First-principles data

| Crystal | Space group | Theory | Lowest optical phonon frequency at Γ (imaginary shown as negative) [1/cm] |
|---|---|---|---|
| ordered ZnSe0.75Te0.25 | Cm | SevenNet-0 (machine-learned potential) | 48.31 |